When a Zn atom (neighbours O at 1.93, 1.95, 1.97 and 2.01 Å; nearest metal In at 3.11 Å; 2.96 Å from the defect) at interstitial H (charge 0; as H on metal; nearest metals In at 2.1 Å, In at 2.7 Å, In at 2.8 Å, Zn at 3.0 Å and In at 3.4 Å) in InGaZnO4 in a low-density amorphous state at 5.53 g/cm³ is calculated with r2SCAN (remark: a learned potential made the glass; the isotropic part lacks core polarization; this form is never the stable one in HSE06), the zinc-67 isotropic hyperfine constant is -8.0 MHz, the principal value of A(⁶⁷Zn) with the smallest magnitude is -7.4 MHz, the principal value of A(⁶⁷Zn) with the second-largest magnitude is -7.9 MHz and the ⁶⁷Zn hyperfine tensor eigenvalue of greatest magnitude is -8.7 MHz.
When a Zn atom (neighbours O at 1.92, 2.01 and 2.03 Å; H at 1.61 Å; nearest metal Zn at 2.78 Å; 1.61 Å from the defect) at an O vacancy holding one H (charge 0; as H on metal; the missing O was bonded to 1 Ga and 3 Zn; nearest metals Ga at 2.0 Å, Zn at 2.0 Å, Zn at 2.3 Å, Zn at 2.6 Å and Ga at 3.5 Å) in amorphous GaZnO_x (Ga/Zn = 1/2) is calculated with HSE06 on r2SCAN geometries (remark: not checked against measurements; a learned potential made the glass; the isotropic part lacks core polarization; this form is never the stable one in HSE06), the zinc-67 isotropic hyperfine constant is 26.3 MHz, the principal value of A(⁶⁷Zn) with the smallest magnitude is 24.6 MHz, the principal value of A(⁶⁷Zn) with the second-largest magnitude is 25.1 MHz and the ⁶⁷Zn hyperfine tensor eigenvalue of greatest magnitude is 29.1 MHz.
We ran LAK on r2SCAN geometries on a Zn atom (neighbours O at 1.83 and 1.85 Å; nearest metal Ga at 2.61 Å; 2.53 Å from the defect) at an O vacancy holding one H (charge 0; as H on metal; the missing O was bonded to 2 Ga and 1 Zn; nearest metals Ga at 1.8 Å, Zn at 2.0 Å, Ga at 2.4 Å, Zn at 2.5 Å and Zn at 3.1 Å) in amorphous In-Ga-Zn oxide (In:Ga:Zn = 1:3:6) (remark: not checked against measurements; a learned potential made the glass; it may ionize in a larger cell; the isotropic part lacks core polarization; this form is never the stable one in HSE06) and found that its zinc-67 isotropic hyperfine constant is 188 MHz, its principal value of A(⁶⁷Zn) with the smallest magnitude is 171 MHz, its principal value of A(⁶⁷Zn) with the second-largest magnitude is 185 MHz and its ⁶⁷Zn hyperfine tensor eigenvalue of greatest magnitude is 209 MHz.